[r2SCAN+rVV10] short-circuited NbN(111)/Al₀.₈₆B₀.₁₄N(0001)/NbN(111) capacitor with a wurtzite film and N-terminated electrodes, monodomain film with 8 cation planes, chemically ordered with the minority cation in zigzag chains, lattice mismatch taken up by straining the rocksalt NbN (remark: not checked against measurements): lower principal strain of the electrode to fit the film (positive if tensile) = -2.7 %, higher principal strain of the electrode to fit the film (positive if tensile) = -2.4 %